At the r²SCAN+rVV10 level, Fr5HBr4 (space group I4/mmm) shows an electron mass (in the ab plane) of 0.36 m_e and an electron mass (along c) of 6.5 m_e. At the r2SCAN level, Y3MnAlS7 (space group P63) shows an electron mass (in the ab plane) of 3.6 m_e and an electron mass (along c) of 1.3 m_e. At the r2SCAN level, 6H-Ru2NdBa3O9 shows an electron mass (in the ab plane) of 2.1 m_e and an electron mass (along c) of 1.4 m_e. At the r2SCAN level, monoclinic HoPrNa2S4 (space group P2/m) shows an electron mass (along b) of 0.49 m_e, an electron mass (at 7° from a) of 0.53 m_e and an electron mass (at 7° from the normal to the ab plane) of 0.81 m_e. According to r²SCAN+rVV10, Sn3TeS8 (space group R-3m) has an electron mass (in the ab plane) of 0.38 m_e and an electron mass (along c) of 0.62 m_e. At the r2SCAN level, rhombohedral Cm6ReO12 (space group R-3) shows an electron mass (in the ab plane) of 25 m_e and an electron mass (along c) of 34 m_e. According to r2SCAN, monoclinic Rb3BO3 (space group P2_1/c) has an electron mass (at 12° from a) of 0.46 m_e and an electron mass (across that direction) of 0.49 m_e. According to r²SCAN+U, monoclinic ScAu2FeO6 (space group C2/c) has an electron mass (along b) of 0.46 m_e, an electron mass (at 6° from a) of 1.6 m_e and an electron mass (at 6° from the normal to the ab plane) of 16 m_e.